{"formula": "hydroxylated m-HfO2(001) at a bridging OH coverage of 7.6 nm⁻²", "case": "F atom (bonded to Si; F-Si 1.59 Å; one of 2 alike) of intact adsorbed SiF4, at a coverage of 0.95/nm²", "xc": "r2SCAN+rVV10", "vertical position with respect to the top non-H surface atom prior to adsorption [Å]": 2.3}
{"formula": "clean wz-ZnO(10-10) surface", "case": "Cl atom (in Cl3Si; bonded to Si; Cl-Si 2.02 Å; one of 2 alike) of the adsorbed product of the step Si2Cl6 → SiCl3* + SiCl3* (SiCl3 = trichlorosilyl), at a coverage of 0.75/nm²", "xc": "r2SCAN+rVV10", "remark": "the product may have lower forms", "vertical position with respect to the top non-H surface atom prior to adsorption [Å]": 2.7}
{"formula": "pristine (010) facet of Pnma NiSi (smallest lattice constant b)", "case": "Ti atom (bonded to 4 I, and to 3 Si and 4 Ni of the surface) of intact adsorbed TiI4, at a coverage of 0.89/nm²", "xc": "r2SCAN+rVV10", "remark": "the thin slab distorts; the surface is metastable, as it has a lower form; partly dissociated, with a bond stretched by over 18%; at best metastable, as a reacted form is lower", "vertical position with respect to the top non-H surface atom prior to adsorption [Å]": 1.3}